[r2SCAN] LaRh2B2C(1 0 1) slab in #139: surface energy = 1.9 J/m2
[r2SCAN] Bi2MoO6 (bismuth molybdenum oxide) in #64, (1 1 1) face (remark: perhaps lowered by a distortion): surface energy = 0.5 J/m2
[r2SCAN+rVV10] RaBiO2Cl(1 3 1) slab in #63: surface energy = 0.5 J/m2
[r2SCAN] orthorhombic perovskite NaUO3(0 1 0) slab (remark: may be polar): surface energy = 1.0 J/m2
[r2SCAN+U] In3CrF6 (indium chromium fluoride) in #58, (2 1 0) face: surface energy = 0.2 J/m2
[PBEsol] MnCoSi2 (manganese cobalt silicide) in #4, (1 0 0) face, no spin: surface energy = 2.5 J/m2
[r2SCAN+rVV10] Rb2CaCl4 (rubidium calcium chloride) in #139, (1 0 1) face: surface energy = 0.3 J/m2
[r2SCAN] Th2N2Te(0 0 1) slab in #139: surface energy = 0.7 J/m2
[r2SCAN] intermetallic TaNiPt2(0 0 1) slab in #59, no spin: surface energy = 1.9 J/m2
[r2SCAN] intermetallic MgAu7Al2(1 0 3) slab in #139: surface energy = 0.9 J/m2
[r2SCAN] CuP2 (copper phosphide) in #14, (1 1 -2) face: surface energy = 0.8 J/m2
[r2SCAN] Fe4AlGe in P3m1, (0001) surface, another cut: surface energy = 1.6 J/m2